- hydroxylated α-quartz SiO2(0001) with 9.7 geminal Si–OH per nm², band of the bend of OH bonded to Hf and Si (one mode per cell) at the reacting site after the step O-H* + HfCl4 → O-HfCl3* + HCl, 1.4 nm² per periodic cell: r2SCAN+rVV10 (remark: not checked against measurements; the product may have lower forms) infrared intensity I⊥ (per cell, field perpendicular to the surface plane) 53 km/mol